DFT results

## gaseous Y(MeCp), name: (methylcyclopentadienyl)yttrium
binary-encounter-Bethe (BEB) theory on Hartree-Fock orbitals with an ωB97M-V threshold results
remark: not checked against measurements; Hartree-Fock's electronic state may differ from DFT's; a ground state's spin is unsure
50 eV total electron ionisation (EI) cross-section: 19.1 Å²
70 eV total electron ionisation (EI) cross-section: 19.2 Å²
100 eV total electron ionisation (EI) cross-section: 18.1 Å²
200 eV total electron ionisation (EI) cross-section: 13.8 Å²
500 eV total electron ionisation (EI) cross-section: 7.93 Å²
1000 eV total electron ionisation (EI) cross-section: 4.77 Å²